{"formula": "single cobalt adatom at an A-type step, with its square microfacet, on Ag(111)", "xc": "transition-state theory on RPBE with r²SCAN+rVV10's prefactor", "remark": "the same calculation in r2SCAN+rVV10 missed its lab check on barriers; the prefactor is assumed, and may be tenfold off", "rate per path of descending the step by exchange (25 °C) [s⁻¹]": 4e+09, "rate per path of descending the step by exchange (100 °C) [s⁻¹]": 1.4e+10, "rate per path of descending the step by exchange (250 °C) [s⁻¹]": 5.9e+10}
{"formula": "Al/Al(111), single adatom at a B-type step with alternating Al and Ag edge atoms", "xc": "transition-state theory on RPBE with r²SCAN+rVV10's prefactor", "remark": "the same calculation in r2SCAN+rVV10 missed its lab check on barriers; the adatom is metastable, as it's lower once it enters or rearranges the surface; the added element's arrangement is assumed; the prefactor is assumed, and may be tenfold off", "rate per path of descending the step by exchange (25 °C) [s⁻¹]": 2.3e+10, "rate per path of descending the step by exchange (100 °C) [s⁻¹]": 5.7e+10}
{"formula": "a single Cr adatom at an A step (with a square microfacet) of Ni(111)", "xc": "transition-state theory on r²SCAN+rVV10 with RPBE's prefactor", "remark": "this method missed its lab check on barriers; the prefactor is assumed, and may be tenfold off", "rate per path of descending the step by exchange (25 °C) [s⁻¹]": 0.47, "rate per path of descending the step by exchange (100 °C) [s⁻¹]": 150, "rate per path of descending the step by exchange (250 °C) [s⁻¹]": 110000, "rate per path of descending the step by exchange (400 °C) [s⁻¹]": 4.3e+06}
{"formula": "single aluminum adatom at an A-type step, with its square microfacet, on Ir(111)", "xc": "transition-state theory on r²SCAN+rVV10", "remark": "this method missed its lab check on barriers; the prefactor is assumed, and may be tenfold off", "rate per path of descending the step by exchange (25 °C) [s⁻¹]": 180, "rate per path of descending the step by exchange (100 °C) [s⁻¹]": 23000, "rate per path of descending the step by exchange (250 °C) [s⁻¹]": 5.5e+06, "rate per path of descending the step by exchange (400 °C) [s⁻¹]": 1.2e+08}